Computed values

HSE06 hybrid DFT run on rhombohedral MoS₂, Rh atom occupying a Mo lattice site finished: distance from the Rh atom to its nearest neighbour, S (charge -2) = 2.28 Å, displacement of the Rh atom from the lattice site (charge -2) = 0.65 Å